Computed values

r2SCAN+rVV10 predicts that Tl2TiBr6 (P21/c) has a mean atoms-in-molecules (AIM) charge on Tl of 0.74 e, a mean atoms-in-molecules (AIM) charge on Ti of 1.94 e and a mean atoms-in-molecules (AIM) charge on Br of -0.57 e. r2SCAN+U gives Ni4O(PO4)2 (P-1) a mean atoms-in-molecules (AIM) charge on Ni of 1.38 e, a mean atoms-in-molecules (AIM) charge on P of 3.88 e and a mean atoms-in-molecules (AIM) charge on O of -1.48 e. r2SCAN+U+rVV10 predicts that Ti3SeCl7 (P3) has a mean atoms-in-molecules (AIM) charge on Ti of 1.84 e, a mean atoms-in-molecules (AIM) charge on Se of -0.91 e and a mean atoms-in-molecules (AIM) charge on Cl of -0.66 e. r2SCAN+rVV10 gives LaBa2GeS5 (Cmc21) a mean atoms-in-molecules (AIM) charge on Ba of 1.50 e, a mean atoms-in-molecules (AIM) charge on La of 1.90 e, a mean atoms-in-molecules (AIM) charge on Ge of 1.03 e and a mean atoms-in-molecules (AIM) charge on S of -1.19 e. r2SCAN meta-GGA gives TiAlY3S7 (P63) a mean atoms-in-molecules (AIM) charge on Y of 2.03 e, a mean atoms-in-molecules (AIM) charge on Al of 2.36 e, a mean atoms-in-molecules (AIM) charge on Ti of 1.45 e and a mean atoms-in-molecules (AIM) charge on S of -1.41 e. r2SCAN meta-GGA predicts that tetragonal copper manganese arsenide (P4/nmm) has a mean atoms-in-molecules (AIM) charge on Mn of 0.93 e, a mean atoms-in-molecules (AIM) charge on Cu of 0.12 e and a mean atoms-in-molecules (AIM) charge on As of -1.05 e. r2SCAN meta-GGA gives Cu3RhSr2 (Fmmm) a mean atoms-in-molecules (AIM) charge on Sr of 1.36 e, a mean atoms-in-molecules (AIM) charge on Rh of -1.14 e and a mean atoms-in-molecules (AIM) charge on Cu of -0.52 e. r2SCAN meta-GGA predicts that Pt3Ir3Zr10 (P-62m) has a mean atoms-in-molecules (AIM) charge on Zr of 1.40 e, a mean atoms-in-molecules (AIM) charge on Ir of -2.39 e and a mean atoms-in-molecules (AIM) charge on Pt of -2.28 e. r2SCAN meta-GGA predicts that Cu2La3Ge3 (Cmcm) has a mean atoms-in-molecules (AIM) charge on La of 1.44 e, a mean atoms-in-molecules (AIM) charge on Cu of -0.48 e and a mean atoms-in-molecules (AIM) charge on Ge of -1.13 e. r2SCAN meta-GGA gives Ba8SrB6N12 (Pm-3m) a mean atoms-in-molecules (AIM) charge on Ba of 1.51 e, a mean atoms-in-molecules (AIM) charge on Sr of 1.56 e, a mean atoms-in-molecules (AIM) charge on B of 2.08 e and a mean atoms-in-molecules (AIM) charge on N of -2.17 e. r2SCAN+U gives VTl4F7 (C2/m) a mean atoms-in-molecules (AIM) charge on Tl of 0.84 e, a mean atoms-in-molecules (AIM) charge on V of 2.11 e and a mean atoms-in-molecules (AIM) charge on F of -0.78 e. r2SCAN meta-GGA gives Au3La5 (C2/m) a mean atoms-in-molecules (AIM) charge on La of 1.14 e and a mean atoms-in-molecules (AIM) charge on Au of -1.90 e. r2SCAN+U predicts that K2CuSe2O6 (C2/m) has a mean atoms-in-molecules (AIM) charge on K of 0.87 e, a mean atoms-in-molecules (AIM) charge on Cu of 1.24 e, a mean atoms-in-molecules (AIM) charge on Se of 1.98 e and a mean atoms-in-molecules (AIM) charge on O of -1.16 e. r2SCAN meta-GGA predicts that TiV2C2 (Immm) has a mean atoms-in-molecules (AIM) charge on Ti of 1.51 e, a mean atoms-in-molecules (AIM) charge on V of 1.18 e and a mean atoms-in-molecules (AIM) charge on C of -1.94 e. r2SCAN meta-GGA predicts that IrRhGe2 (P21/m) has a mean atoms-in-molecules (AIM) charge on Rh of -0.37 e, a mean atoms-in-molecules (AIM) charge on Ir of -0.67 e and a mean atoms-in-molecules (AIM) charge on Ge of 0.52 e. r2SCAN meta-GGA gives Ir2RhBa4O10 (Cmc21) a mean atoms-in-molecules (AIM) charge on Ba of 1.61 e, a mean atoms-in-molecules (AIM) charge on Rh of 1.43 e, a mean atoms-in-molecules (AIM) charge on Ir of 1.69 e and a mean atoms-in-molecules (AIM) charge on O of -1.12 e.